DFT (PBEsol) run on hexagonal Br1 Cl2 Na3 (space group P6̄m2, #187), +3% equibiaxial strain in (0001) finished: lowest zone-center optical phonon frequency (negative if imaginary) = 51.88 cm^-1, ε_∞ (isotropic average) = 2.640
DFT (r2SCAN) run on orthorhombic In4 S1 Se2 Te1 (space group Fmm2, #42), -2% equibiaxial strain in (001) finished: V/N = 28.4 Å^3/atom
LAK run on orthorhombic La1 O6 Pb2 Ta1 (space group Pmm2, #25) (remark: doubtful: it includes the strain energy of another functional's geometry) finished: formation energy per atom = -2.61 eV per atom
AM05 run on cubic In1 Li2 Sn1 (space group Fm3̄m, #225) (remark: doubtful) finished: avg. Fermi velocity v_F = 11.23 10⁵ m/s
DFT (PBE) run on trigonal Al1 In1 N1 Sb1 (space group P3m1, #156) finished: density of states N(E) averaged over approximately E_F ± 0.2 eV = 0.223 states/eV per atom
PET-OMAD-S (machine-learned potential) run on HfSnTe4 (space group Imma) finished: isotropic shear modulus μ (Hill approximation) = 10.30 GPa, VRH-averaged elastic modulus E = 27.30 GPa, Poisson's ratio (Voigt–Reuss–Hill average) = 0.325, longitudinal acoustic velocity (polycrystalline average) = 2.354 km/s, aggregate shear-wave velocity V_S = 1.198 km/s, θ_D^el = 127.0 K
DFT (PBEsol) run on rhombohedral Co2 Fe2 Ni1 (space group R3m, #160) finished: formation energy per atom = 0.05 eV per atom
DFT (PBEsol) run on sulvanite-type Cu₃NbS₄ finished: isotropic shear modulus μ (Hill approximation) = 28.13 GPa, VRH-averaged elastic modulus E = 70.04 GPa, C11 = 107.7 GPa, C12 = 14.79 GPa, C44 = 19.86 GPa
rSCAN run on orthorhombic Cd1 Pb3 S4 (space group Pmmm, #47), +1% equibiaxial strain in (001) finished: theoretical minimum vertical band gap = 0.539 eV
DFT (PBEsol) run on monoclinic Rh1 Ru5 (space group C2/m, #12), +1.6% equibiaxial strain in (001) finished: V/N = 13.7 Å^3/atom
SevenNet-l3i5 (machine-learned potential) run on trigonal Ag1 I2 Rb1 (space group P3̄m1, #164) finished: C11 = 16.91 GPa, C12 = 16.10 GPa, C13 = 9.42 GPa, C33 = 26.99 GPa, C44 = -2.57 GPa
WC run on orthorhombic N2 Nb1 Ta1 (space group Pmm2, #25) finished: density of states N(E) averaged over approximately E_F ± 0.2 eV = 0.066 states/eV per atom
DFT (PBE) run on trigonal Ba2 Mn1 O6 Sn1 (space group P3̄m1, #164), [0001] axis strained by +1%, remaining dimensions unchanged finished: theoretical energy band gap = 1.57 eV
DFT (PBE) run on monoclinic Hf1 N6 Zr5 (space group C2/m, #12) finished: length of lattice vector a = 14.14 angstrom, lattice constant b = 3.243 angstrom, c-axis lattice parameter = 6.483 angstrom, density ρ = 8.245 g/cc, mean distance to the closest neighbouring atom = 2.273 angstrom, angle β between the conventional lattice vectors a and c = 103.2 deg
LAK run on orthorhombic Ba1 O6 Pb1 Zr2 (space group Pmm2, #25), +2% equibiaxial strain in (001) (remark: doubtful) finished: hole effective mass (harmonic mean over directions) = 1.734 m₀
CHGNet 0.3.0 (machine-learned potential) run on cubic La2 Mn1 O6 Ti1 (space group Fm3̄m, #225) finished: V/N = 12.8 Å^3/atom
DFT (r2SCAN) run on trigonal Hf1 Te2 (space group P3̄m1, #164) finished: density of states N(E) averaged over approximately E_F ± 0.2 eV = 0.223 states/eV per atom, avg. Fermi velocity v_F = 4.714 10⁵ m/s
DFT (PBEsol) run on TaW (space group P4/mmm) finished: V/N = 16.9 Å^3/atom
DFT (PBEsol) run on tetragonal B2 C1 Ni2 Y1 (space group I4/mmm, #139), +3% (110) biaxial strain, out-of-plane dimension fixed finished: density of states N(E) averaged over approximately E_F ± 0.2 eV = 0.505 states/eV per atom, strain energy per atom = 25.84 meV/atom, average in-plane stress (σ_xx + σ_yy)/2 (tensile > 0) = 12.22 GPa
PET-MAD-S 1.6 (machine-learned potential) run on cubic Cl3 Hg1 Rb1 (space group Pm3̄m, #221) finished: bulk modulus B_0 = 32 GPa
DFT (PBE) run on tetragonal Mo1 O5 Zr1 (space group I4mm, #107) finished: formation energy per atom = -2.37 eV per atom
GFN1-xTB (tight binding) run on CSi5N8 (space group I-4), -1% uniaxial strain along [001] finished: hole effective mass (harmonic mean over directions) = 2.366 m₀, strain energy per atom = 0.686 meV/atom, uniaxial stress (tension positive) = -2.367 GPa
DFT (PBEsol) run on rhombohedral Ge1 Sb2 Se4 (space group R3̄m, #166), -0.75% equibiaxial strain in (0001) finished: length of lattice vector a = 3.827 angstrom, c-axis lattice parameter = 38.68 angstrom, density ρ = 6.418 g/cc, mean distance to the closest neighbouring atom = 2.744 angstrom, distance from antimony to the closest atom in its first coordination shell = 2.800 angstrom, distance from antimony to the furthest atom in its first coordination sphere = 2.800 angstrom
AM05 run on tetragonal Ge1 O8 Ti2 Zr1 (space group I4̄m2, #119) (remark: doubtful: it includes the strain energy of another functional's geometry) finished: formation energy per atom = -2.49 eV per atom